When Si2Cl6(ads) → SiCl2SiCl3(ads) + Cl(ads) on Si-terminated TaSi2(10-12) is calculated with RPBE//rev-vdW-DF2 (remark: not checked against measurements), the reaction energy (each species adsorbed separately) is -0.65 eV.
We ran HSE06 on r2SCAN+rVV10 geometries on 2H-WS2 (space group P63/mmc) doped with 2.3×10²¹ cm⁻³ tantalum occupying 12.5% of the tungsten sites (bulk layered material, ordered neutral dopants, lattice constants fixed at pristine r2SCAN+rVV10 values, SOC neglected) (remark: not checked against measurements) and found that its mean energy of the Ta d level in the conduction band (above the valence band edge) is 3.22 eV, its bottom of the Ta d level in the conduction band (above the valence band edge) is 3.10 eV, its top of the Ta d level in the conduction band (above the valence band edge) is 3.37 eV, its filling of the Ta d level in the conduction band is 0.0 % and its share on Ta of the Ta d level in the conduction band is 35 %.
We ran DFT (PBEsol) on the band of the antisymmetric C-H stretch of CH3 bonded to N (the lower in wavenumber of 2 such; one mode per cell) at the reacting site after the step O-H* + SiMe3(NMe2) → O-SiMe2(NMe2)* + CH4 on amorphous SiO2 with a surface OH density of 4.1 nm⁻² (cell covering 1.5 square nanometres) (remark: such values missed their lab check in r2SCAN+rVV10; one small patch, and a learned potential made the glass; the product may have lower forms) and found that its harmonic wavenumber is 2996 cm-1.
We ran r2SCAN-D4//ωB97X-D3(BJ) on the gas-phase dissociative electron attachment e⁻ + Al(Me-amd) → Al⁻ + Me-amd (Me-amd: N,N'-dimethylacetamidinato) (remark: not checked against measurements) and found that its thermochemical threshold energy at 0 K is 3.59 eV.
When an O atom (bonded to 4 In; 2.72 Å from the defect) at an O vacancy (charge +2; the missing O was bonded to 4 In; nearest metals In at 2.1 Å, In at 2.2 Å, In at 2.9 Å, In at 3.0 Å and In at 3.9 Å) in a-In2O3 is calculated with LAK on r2SCAN geometries (remark: such values missed their lab check; a learned potential made the glass), the quadrupole coupling C_Q of ¹⁷O is 1.27 MHz.
When an In atom (bonded to 6 O at 2.14 to 2.21 Å) in amorphous In-Ga mixed oxide with a molar In-to-Ga ratio of 2:1 (quenched structure 2, no defects) is calculated with r2SCAN with semicore states (remark: such values missed their lab check, which had only other elements; a learned potential made the glass), the quadrupole coupling C_Q of ¹¹⁵In is -100 MHz.
When a Ti atom (in ClTi; bonded to Cl, and to 4 Mo of the surface) of the adsorbed product of the step TiCl2* → TiCl* + Cl* (earlier: TiCl4 dissociates at its bond to Cl, then the fragment gives Cl to the face) on bare Mo(110) surface (areal coverage of 0.89 per square nanometer) is calculated with PBEsol ΔSCF on r2SCAN+rVV10 geometries (remark: not checked against measurements; the product may have lower forms; less sure for a transition metal in a compound), the core-level Ti 2p3/2 binding-energy shift (relative to Ti bonded to 4 Cl in gaseous TiCl4, after adding the adsorbate-free surface's work function) is -5.95 eV.
When an isolated B⁰–N⁰ atom pair (state: lowest found, energy reference: free atoms) is calculated with scalar-relativistic LDA (remark: not checked against measurements), the interaction energy (0.05 Å apart) is 7370.1 eV, the interaction energy (0.07 Å apart) is 4735.2 eV, the interaction energy (0.1 Å apart) is 2866.0 eV, the interaction energy (0.125 Å apart) is 2039.9 eV, the interaction energy (0.15 Å apart) is 1511.3 eV and the interaction energy (0.2 Å apart) is 891.7 eV.
We ran rev-vdW-DF2 on the reaction CC(O)CC(CF3)O* → CC(O)CC(CF2)O* + F* on Al-terminated θ-CuAl2(001) (remark: this method missed its lab check; the surface itself rearranges) and found that its activation barrier from the adsorbed reactant is 0.23 eV.
When the gas-phase dissociative ionization e⁻ + CF3OCF3 → CF3O⁺ (much stretched) + CF3 + 2 e⁻ (parent molecule: bis(trifluoromethyl) ether) is calculated with r2SCAN-D4//ωB97X-D3(BJ) (remark: DFT may falsely share the charge between the ion's pieces), the thermochemical threshold energy at 0 K is 16.95 eV.
When cobalt diffusion via vacancies in dimolybdenum nitride in I41/amd, tetragonal (substitutional on the Mo site, paired with V_Mo) is calculated with PBEsol on r2SCAN geometries (remark: the same calculation in r2SCAN missed its lab check; the host's order may not be its lowest; the perfect host can distort, which makes this less sure; may not be converged with the cell's size; a lower path may be missing), the activation energy of diffusion at a fixed vacancy concentration is 2.44 eV.
When arsenic-site phosphorus in arsenic(III) selenide in C2/m, monoclinic (Wyckoff letter i, multiplicity 4, bonded to 3 Se, mean bond length 2.47 Å) is calculated with hybrid DFT (HSE06) (remark: this charge state isn't settled), the distance from the P atom to its nearest neighbour, Se (charge 0) is 2.27 Å, the displacement of the P atom from the lattice site (charge 0) is 0.12 Å, the distance from the P atom to its nearest neighbour, Se (charge -2) is 2.27 Å, the displacement of the P atom from the lattice site (charge -2) is 0.71 Å, the distance from the P atom to its nearest neighbour, Se (charge -4) is 2.26 Å and the displacement of the P atom from the lattice site (charge -4) is 0.72 Å.
We ran r2SCAN+rVV10 with PBEsol's Born charges and ε∞ on perovskite SrHfO3 ((001) film at -1% biaxial strain, space group P21/m, pseudocubic axes a ≤ b, single domain at 0 K and fixed strain) (remark: not checked against measurements) and found that its mean static permittivity is 26.2, its static permittivity normal to the film is 28.9, its static permittivity along a is 24.2, its static permittivity along b is 25.4 and its static permittivity along c is 28.9.
When randomly placed Y atoms on Al sites in YAl2 in Fd-3m, cubic (9% of Al sites, equivalent to 5.9 per 100 total lattice sites, no thermal vibrations, isotropic average) is calculated with PBEsol + Kubo-Greenwood (remark: not checked against measurements), the residual resistivity is 159 μΩ cm and the residual resistivity per defect concentration is 27 μΩ cm per % of sites.
When the reaction MoO2Br2 → MoO2Br* + Br* on pristine Pt(111) (lateral cell area 1.07 nm², under 10 Pa of gas) is calculated with transition-state theory on optB88-vdW//r2SCAN+rVV10 (remark: r2SCAN+rVV10 missed its lab check on sticking probabilities; its electronic state is in doubt; the adsorbed molecule has a nearly broken bond; the product can fall back, so it assumes a further step that takes 1 s), the log10 of the net rate per site in s⁻¹, ignoring competing reactions (150 °C) is 3.1, the log10 of the net rate per site in s⁻¹, ignoring competing reactions (250 °C) is 2.8, the log10 of the net rate per site in s⁻¹, ignoring competing reactions (350 °C) is 0.9 and the log10 of the net rate per site in s⁻¹, ignoring competing reactions (450 °C) is -1.0.
When TiCl4 adsorbed on the hydroxylated monoclinic ZrO2 (-111) surface (4.5 bridging OH/nm²) (molecular adsorption, coverage 0.75 nm⁻²) is calculated with rev-vdW-DF2//r2SCAN+rVV10 (remark: not checked against measurements; a bond of the surface opens), the adsorption energy (negative if bound) is -2.38 eV.